Calculated properties

rVV10 gives a two-dimensional (2D) nanosheet of MnPtSe4 in #12 (2 ML) (remark: not the ground state) a calculated band gap of 0.00 eV. r²SCAN predicts that SrCa2In4O9 in #155 (remark: doubtful: the cell and its end members may not have kept one structure) has an energy of mixing from Sr3In4O9 and Ca3In4O9 in the R32 structure of -3.860 meV/atom.